Calculated properties

single Ru adatom on clean GaAs(110) by transition-state theory on rev-vdW-DF2 with r2SCAN+rVV10's prefactor (remark: the same calculation in r2SCAN+rVV10 missed its lab check on barriers; it lies within the top layers, so is no ordinary adatom; assumes that the spin changes freely along the path; functionals disagree on its spin) -> single-path hopping rate in the second most favorable direction at 25 °C 3.6e-24 s⁻¹, single-path hopping rate in the second most favorable direction at 100 °C 5.7e-17 s⁻¹, single-path hopping rate in the second most favorable direction at 250 °C 9.1e-09 s⁻¹, single-path hopping rate in the second most favorable direction at 400 °C 0.00032 s⁻¹
Mo adatom on W(100) by transition-state theory on PBEsol with r2SCAN+rVV10's prefactor (remark: the same calculation in r2SCAN+rVV10 missed its lab check on barriers) -> single-path hopping rate in the second most favorable direction at 25 °C 1.8e-29 s⁻¹, single-path hopping rate in the second most favorable direction at 100 °C 3.8e-21 s⁻¹, single-path hopping rate in the second most favorable direction at 250 °C 1.2e-11 s⁻¹, single-path hopping rate in the second most favorable direction at 400 °C 2.1e-06 s⁻¹
single F adatom on clean AlN(10-10) by transition-state theory on r2SCAN+rVV10 (remark: this method missed its lab check on barriers) -> single-path hopping rate in the second most favorable direction at 25 °C 1.5e-40 s⁻¹, single-path hopping rate in the second most favorable direction at 100 °C 7.3e-30 s⁻¹, single-path hopping rate in the second most favorable direction at 250 °C 1.2e-17 s⁻¹, single-path hopping rate in the second most favorable direction at 400 °C 7e-11 s⁻¹
single Mo adatom on clean NiAl(110) by transition-state theory on rev-vdW-DF2 with r2SCAN+rVV10's prefactor (remark: the same calculation in r2SCAN+rVV10 missed its lab check on barriers; functionals disagree on its spin) -> single-path hopping rate in the second most favorable direction at 25 °C 0.021 s⁻¹, single-path hopping rate in the second most favorable direction at 100 °C 13 s⁻¹, single-path hopping rate in the second most favorable direction at 250 °C 20000 s⁻¹, single-path hopping rate in the second most favorable direction at 400 °C 1.1e+06 s⁻¹
a single Rh adatom on bare InAs(110) by transition-state theory on PBEsol with r2SCAN+rVV10's prefactor (remark: the same calculation in r2SCAN+rVV10 missed its lab check on barriers; the adatom is metastable, as it's lower once it enters or rearranges the surface; it lies within the top layers, so is no ordinary adatom) -> single-path hopping rate in the second most favorable direction at 25 °C 8.1e-20 s⁻¹, single-path hopping rate in the second most favorable direction at 100 °C 1.6e-13 s⁻¹, single-path hopping rate in the second most favorable direction at 250 °C 2.3e-06 s⁻¹, single-path hopping rate in the second most favorable direction at 400 °C 0.022 s⁻¹
Mo adatom on Rh(110) by transition-state theory on r2SCAN+rVV10 with PBEsol's prefactor (remark: this method missed its lab check on barriers; the adatom is metastable, as it's lower once it enters or rearranges the surface; the slab's magnetism may be an artefact) -> single-path hopping rate in the second most favorable direction at 25 °C 6.1e-17 s⁻¹, single-path hopping rate in the second most favorable direction at 100 °C 3.2e-11 s⁻¹, single-path hopping rate in the second most favorable direction at 250 °C 0.00010 s⁻¹, single-path hopping rate in the second most favorable direction at 400 °C 0.42 s⁻¹
Mo adatom on Al(110) by transition-state theory on r2SCAN+rVV10 (remark: this method missed its lab check on barriers; the adatom is metastable, as it's lower once it enters or rearranges the surface; a lower route may have been missed) -> single-path hopping rate in the second most favorable direction at 25 °C 3.6e-25 s⁻¹, single-path hopping rate in the second most favorable direction at 100 °C 1.1e-17 s⁻¹, single-path hopping rate in the second most favorable direction at 250 °C 3.4e-09 s⁻¹, single-path hopping rate in the second most favorable direction at 400 °C 0.00017 s⁻¹
Pt(110) with a single Pt adatom by transition-state theory on PBEsol (remark: the same calculation in r2SCAN+rVV10 missed its lab check on barriers) -> single-path hopping rate in the second most favorable direction at 25 °C 1.1e-18 s⁻¹, single-path hopping rate in the second most favorable direction at 100 °C 1.3e-12 s⁻¹, single-path hopping rate in the second most favorable direction at 250 °C 1.2e-05 s⁻¹, single-path hopping rate in the second most favorable direction at 400 °C 0.085 s⁻¹